Calculated properties

According to PBEsol ΔSCF on r²SCAN+rVV10 geometries, a C atom (bonded to 3 H and Si; one of 3 alike) of intact adsorbed SiMe3(NMe2) on hydroxylated wurtzite ZnO(0001) surface with 5.6 OH per nm² in bridge sites (θ = 0.92 nm⁻²) (remark: its lab check passed, but had no case like this; the slab has an unscreened polarization field; the slab's own field lowers the top's lines by roughly 0.2 eV against the substrate's; a bond of the surface opens) has a C 1s core ionization energy (relative to the vacuum level of the surface with no adsorbate, calibrated using one experimental peak) of 288.39 eV.
At the PBEsol ΔSCF on r²SCAN geometries level, the tellurium–vacancy complex (Te_As–V_As) in CuAu-I ordered InGaAs2 (#115) (In and Ga in alternate (001) planes (the real alloy is mostly random), charge 0, atom: As with 2 Ga at 2.43 to 2.47 Å and 2 In at 2.62 Å, 4.0 Å from the defect) (remark: such values missed their lab check; one k-point can split like atoms by about 0.3 eV) shows a binding-energy shift of the As 3d photoemission peak from its position in the defect-free material of -0.26 eV.
According to ωB97X-D3(BJ), the vapor-phase conversion of IrH2F4 and SiH4 into IrH3F3 and SiH3F by exchange of ligands (remark: a species has a lower, rearranged form) has a reacting Ir-F bond length in reactant 1 of 1.89 angstrom, a MBO of the reacting Ir–F bond in reactant 1 of 0.82 and a q_Hirshfeld(Ir) in the first reactant of 0.66 e.
At the HSE level, N_O + H near the interface of amorphous Al2O3 on amorphous InGaZn4O7 (d_int = 6.4 Å (in a-InGaZn4O7, from interface #1)) (remark: one site in one model; this method missed its lab check) shows an isotropic 14N hyperfine parameter at the most spin-polarized atom in charge state +5 of 40.0 MHz.
At the PBEsol on HSE06 geometries level, a vacancy of Zr in ZrSiO4 (I41/amd) (charge -1, spin 1/2, about C1 symmetry, nucleus: O with 1 Si at 1.63 Å and 2 Zr at 2.13 to 2.34 Å, 2.76 Å from the atom with the most spin) (remark: this charge is never the stable one; the state is in doubt) shows a ¹⁷O Fermi contact term of -4.33 MHz, a ¹⁷O dipolar hyperfine coupling T (A∥ = a_iso + 2T) of -7.92 MHz and a spin-up minus spin-down electron count in the atom's Voronoi cell of 0.048 electrons.
At the r²SCAN with HSE06 band edges level, a chromium interstitial defect (Cr_i) in Pb2ZrTiO6 (#160) (remark: a lower state may be missing; less sure for a partly filled d or f shell; may be too deep; the host's gap is unsure; only probably shallow) shows a (0/+1) charge transition level above the VBM of 3.88 eV and a (0/+1) charge transition level below the CBM of 0.00 eV.
According to RPBE//r²SCAN+rVV10, the reaction 1/2 O2(g) → O(surface) on clean ZrN(100) surface after uptake of 19.1 O atoms/nm² (0.84 nm² supercell) (remark: not checked against measurements; a rebuilt layer, which a real surface needn't reach; the slab may be too thin) has an average reaction energy from zero to this coverage of -3.04 eV and an incremental reaction energy, averaged from 14.3 per nm² up to this coverage of -2.45 eV.
According to r²SCAN on r²SCAN+rVV10 geometries, an O atom (bonded to S, and to Si of the surface; one of 2 alike) of intact adsorbed SO2 on bare, unpassivated NiSi(010) (space group No. 62, Pnma setting, b shortest) (θ = 0.89 nm⁻²) (remark: the thin slab distorts; the surface is metastable, as it has a lower form) has an initial-state Bader charge of O (no core hole) of -1.37 e, a Bader charge on O in the core-hole state, including the charge of the hole of -0.85 e and a gain in QTAIM electron population of the adsorbate due to the core hole (exaggerates the charge transfer) of 0.58.
According to B3LYP-D4/C-PCM with no outer waters, the [Ce(C3H6NO2)(H2O)7]2+ cation in aqueous media (capped square antiprismatic, doublet, ligand bound by 1 amine N and 1 carboxyl O; ligand, in any protonation state: L-alaninate) has a max. harmonic vib. freq. of 3843 cm⁻¹.
At the PBEsol ΔSCF on HSE06 geometries level, a Si atom (bonded to 2 O at 1.63 to 1.64 Å and 2 Si at 2.33 Å; bonded to the added O; 0.6 Å into the Si from the interface) at a Si dangling bond (backed by two Si and one O) with added OH (charge 0; 0.4 Å into the amorphous HfO2 from the interface) in a stack of HfO2/Si(001) stack (remark: atoms' shifts narrowly missed their lab check; one small model of the interface; the frozen core made Si's shifts 12% too large in test molecules) shows a Si 2p XPS chemical shift from the mean binding energy inside the defect-free silicon of 1.15 eV, an initial-state part of ΔE_B(Si 2p) w.r.t. the mean E_B of interior sites in the Si with the defect absent of 0.51 eV and a Si 2p BE shift due to core-hole screening, relative to the mean line inside the Si in the absence of the defect of 0.64 eV.
According to r²SCAN, the scandium–carbon complex (Sc_Si–C_i) in 4H-SiC (Si_k site, net magnetic moment 0 μB when the charge is +3 and 1 μB when it is +2) (remark: the same atoms are lower as another defect; one charge is never the lowest (negative U); an unsure charge correction; one charge would lose its carrier to a band; such barriers missed their lab check, and real ones can be far lower) has a classical thermal barrier for hole capture from the 1D configuration-coordinate model, starting charge state +2 of 0.16 eV and a non-radiative hole-capture barrier by Marcus theory, starting from charge state +2 of 0.16 eV.
At the r²SCAN level, a freestanding [001]-oriented nanowire, 0.98 nm in diameter, of Cu3Al (#59) (a shorter than b, 28-atom periodic unit of composition Al7Cu21, 300 K, transport along the wire, atom-sphere projection) shows a fraction of the ballistic conductance carried by undercoordinated atoms of 75.0 %.
According to HSE06 ΔSCF on r²SCAN geometries, a Zn atom (neighbours O at 1.89, 1.94, 1.97 and 2.09 Å; nearest metal Zn at 2.90 Å; 3.49 Å from the defect) at an O vacancy (charge +2; the missing O was bonded to 1 Ga and 3 Zn; nearest metals Ga at 2.1 Å, Zn at 2.7 Å, Zn at 2.8 Å, Zn at 2.9 Å and Ga at 3.2 Å) in amorphous gallium-zinc oxide (1:1 Ga:Zn) (remark: not checked against measurements; a learned potential made the glass; includes a lasting rearrangement of the glass; without the cell's charged background, about 0.2 eV higher per unit of positive charge) has a Zn 2p XPS binding energy shift vs. the mean over Zn atoms in the defect-free film of -0.28 eV.
At the rev-vdW-DF2 level, the band of the antisymmetric Ru-C stretch of CH bonded to two C and Ru (the lower in wavenumber of 2 such; 3 modes per cell) at the reacting site after the step RuCp2 → C10H9Ru* + H* (RuCp2 dissociates at a C-H bond of a ring) on Ru(0001), with a quarter layer of O in hcp hollows (2×2) (1.0 nm² surface cell) (remark: not checked against measurements; the product may have lower forms) shows a per-cell infrared absorption intensity for light polarized normal to the surface of 3.0 km/mol.
At the G0W0@ωB97X-D3(BJ)//ωB97X-D3(BJ) level, gaseous TaF5(py) (name: pentafluoro(pyridine)tantalum) (remark: not checked against measurements) shows a binding energy of occupied level 1, counted from the highest, with levels of like energy grouped of 10.8 eV, a binding energy of occupied level 2, counted from the highest, with levels of like energy grouped of 11.7 eV, a binding energy of occupied level 3, counted from the highest, with levels of like energy grouped of 12.5 eV, a binding energy of occupied level 4, counted from the highest, with levels of like energy grouped of 13.8 eV, a binding energy of occupied level 5, counted from the highest, with levels of like energy grouped of 14.1 eV and a binding energy of occupied level 6, counted from the highest, with levels of like energy grouped of 14.4 eV.
At the GGA-PBEsol level, an isolated Fe adatom on W(100) (remark: the same calculation in r2SCAN+rVV10 missed its lab check on metal adatoms) shows an E_b of the adatom relative to the free atom (negative = bound) of -5.651 eV.